Simulation summary

model SiOCH: methylated a-SiO2, 2.8 Si-CH3 nm⁻², 1.4 OH nm⁻², tricarbonyl(1,3-cyclohexadiene)ruthenium adsorbed on a full inhibitor layer of (dimethylamino)trimethylsilane (bound by SiMe3(NMe2) + H* → SiC3H9* + C2H7N; 0.7 per nm²), slab cell with a surface area of 1.45 nm²
functional: optB88-vdW//r2SCAN+rVV10
remark: not checked against measurements; one patch of a glass that a learned potential made; the slab may have a lower form
non-dissociative adsorption energy (negative if bound): -0.84 eV

β-Si3N4(0001) with 6.0 Cl and 6.0 NH per nm², aniline adsorbed, 1.50 nm² cell
functional: HSE06-D3(BJ)//r2SCAN+rVV10
remark: not checked against measurements
non-dissociative adsorption energy (negative if bound): -0.46 eV

clean (111) surface of copper, MoO2Br2 adsorbed, slab cell with a surface area of 0.88 nm²
functional: r2SCAN+rVV10
non-dissociative adsorption energy (negative if bound): -1.71 eV

bare W(110), methoxo(methyl)bis(methylcyclopentadienyl)hafnium adsorbed on a full inhibitor layer of butylphosphonic acid (bound by BuPO3H2 → PC4H10O3* + ½ H2; 5.4 per nm²), less one molecule per cell,, 1.48 nm² cell
functional: rev-vdW-DF2//r2SCAN+rVV10
remark: not checked against measurements; the reference layer relaxed to a lower form
non-dissociative adsorption energy (negative if bound): -0.58 eV

OH-terminated amorphous Al2O3 (7.2 OH nm⁻²), MoO2Cl2 adsorbed on a full inhibitor layer of tris(dimethylamino)(methyl)silane (bound by SiMe(NMe2)3 + H* → SiC5H15N2* + C2H7N; 1.8 per nm²), slab cell with a surface area of 1.11 nm²
functional: r2SCAN+rVV10
remark: not checked against measurements; one patch of a glass that a learned potential made; the slab has a lower form
non-dissociative adsorption energy (negative if bound): -1.28 eV

TiN(100) (clean surface), MoCl5 adsorbed on a full inhibitor layer of pyrrole (bound by pyrrole → C4H4N* + ½ H2; 3.9 per nm²), less one molecule per cell,, slab cell with a surface area of 1.78 nm²
functional: optB88-vdW//r2SCAN+rVV10
remark: not checked against measurements
non-dissociative adsorption energy (negative if bound): -2.49 eV

clean (0001) surface of ruthenium, tetrakis(dimethylamido)hafnium adsorbed, slab cell with a surface area of 1.01 nm²
functional: r2SCAN+rVV10
remark: crowded by its periodic images
non-dissociative adsorption energy (negative if bound): -4.00 eV

clean (110) surface of molybdenum, MoOF4 adsorbed on a full inhibitor layer of aniline (bound by aniline → C6H6N* + ½ H2; 2.6 per nm²), slab cell with a surface area of 1.54 nm²
functional: rev-vdW-DF2//r2SCAN+rVV10
remark: not checked against measurements; its electronic state is in doubt; the adsorbed precursor is ionized, so this holds only at about one per cell
non-dissociative adsorption energy (negative if bound): -1.45 eV

OH-covered Cu2O(100) (5.6 bridging OH per nm²), a model for native Cu oxide, MoCl5 adsorbed on a full inhibitor layer of butylphosphonic acid (bound by BuPO3H2 + OH* → PC4H10O3* + H2O; 5.6 per nm²), less one molecule per cell,, slab cell with a surface area of 1.43 nm²
functional: r2SCAN+rVV10
remark: not checked against measurements; its electronic state is in doubt; the adsorbed precursor is ionized, so this holds only at about one per cell; the reference layer relaxed to a lower form
non-dissociative adsorption energy (negative if bound): -1.29 eV

OH-terminated amorphous HfO2 (6.7 OH nm⁻²), butanethiol adsorbed, slab cell with a surface area of 1.19 nm²
functional: rev-vdW-DF2//r2SCAN+rVV10
remark: not checked against measurements; one patch of a glass that a learned potential made
non-dissociative adsorption energy (negative if bound): -0.95 eV

clean C54-TiSi2(001), tetraisopropoxohafnium adsorbed, slab cell with a surface area of 1.57 nm²
functional: r2SCAN+rVV10
remark: not checked against measurements; includes a rearrangement of the surface; the slab has a lower form
non-dissociative adsorption energy (negative if bound): -4.17 eV